With PBEsol, we obtain for Co substituted for Mo at the (211) twin boundary of C11b-type MoSi2 (one solute atom per 0.85 nm²) (remark: not checked against measurements) a minimum segregation energy over all sites, relative to a substitutional site in bulk MoSi2 (negative if bound) of -0.98 eV.